First-principles data

Calculations on Y replacing La complexed with Si replacing La in A-lanthanum sesquioxide (charge +1, C1 but nearly Cs symmetry, atom: the defect's Si, with 4 O as neighbours) with r²SCAN yield an Einstein frequency along the stiffest axis (all other atoms fixed) of 656 cm⁻¹, a single-atom vibrational frequency along the axis of intermediate stiffness with all other atoms frozen of 629 cm⁻¹ and a ν̃_E (softest axis, all other atoms fixed) of 579 cm⁻¹. Calculations on a Zn atom (bonded to 4 O; 2.96 Å from the defect) at an O vacancy holding two H (charge +2; as one H on metal and a hydroxyl; the missing O was bonded to 4 Zn; nearest metals Zn at 1.9 Å, Zn at 1.9 Å, Zn at 2.3 Å, Zn at 2.9 Å and Zn at 3.1 Å) in amorphous Ga-Zn oxide (Ga:Zn = 1:5) with HSE06 on r2SCAN geometries (remark: such values missed their lab check; a learned potential made the glass) yield a ⁶⁷Zn quadrupolar coupling constant C_Q of 32.4 MHz.